Computed values

YSc2Al2N5 in R3m (-1% biaxial strain in the (0001) plane) was studied in r²SCAN, where its length of lattice vector a equals 3.095 Å, its unit-cell parameter c equals 38.40 Å, its ρ equals 4.737 g/cm3, its mean NN distance equals 2.175 Å, its minimum first-shell coordination distance d$_{min}$ of Al equals 2.101 Å and its longest center-to-vertex distance in the Al coordination polyhedron equals 2.130 Å.

La$_{3}$ZnN in P4/mmm was studied in r²SCAN, where its DOS within ~0.2 eV of E$_{F}$ equals 0.881 states/eV per atom.

Fe$_{7}$Ni in P2/m was studied in BEEF-vdW, where its total magnetic moment per atom equals 2.19 Bohr magnetons per atom.

Within PET-OMat-S (machine-learned potential), Fe7Pt in Cmmm (+2% biaxial strain in the (010) plane, other dimensions held) is found to have a strain energy per atom of 12.07 meV per atom and an average in-plane stress (tensile positive) of 7.483 GPa.